Simulation summary

HSE06 run on α-FeSi₂, Mn at the Si position, 1 of 16 replaced finished: D(E) averaged from about 0.4 eV below to about 0.4 eV above EF = 0.106 states/eV per atom, spin polarization near EF = 29.54 %, total magnetization of the cell = 4.36 μB, largest atomic spin magnetic moment = 3.942 μB